Computed values

With LDA, we obtain for an arsenic dopant on a sulfur site (As_S) (next to 1 Cu) in CuSrOS (Pm) (on 1 of 8 sublattice sites) an electronic DOS in a window of about ±0.4 eV centered on the Fermi energy of 0.249 states/eV per atom.